First-principles data

amorphous Ga-Zn oxide (Ga:Zn = 5:1), Ga atom (bonded to 4 O; to 5 O without the defect; 2.64 Å from the defect) at an O vacancy holding two H (charge +2; as one H on metal and a hydroxyl; the missing O was bonded to 3 Ga; nearest metals Ga at 1.6 Å, Ga at 2.6 Å, Ga at 3.0 Å, Ga at 3.3 Å and Ga at 3.3 Å) / r2SCAN (remark: such values missed their lab check; a learned potential made the glass) / ⁷¹Ga quadrupolar coupling constant C_Q: 21.2 MHz / asymmetry parameter η of the electric field gradient tensor: 0.67
amorphous Ga-Zn oxide (Ga:Zn = 2:1), Ga atom (bonded to 4 O; 3.81 Å from the defect) at an O vacancy (charge +2; the missing O was bonded to 2 Ga and 1 Zn; nearest metals Ga at 2.0 Å, Ga at 2.4 Å, Zn at 2.9 Å, Ga at 3.0 Å and Zn at 3.7 Å) / LAK on r²SCAN geometries (remark: such values missed their lab check; a learned potential made the glass; includes a lasting rearrangement of the glass) / ⁷¹Ga quadrupolar coupling constant C_Q: 22.5 MHz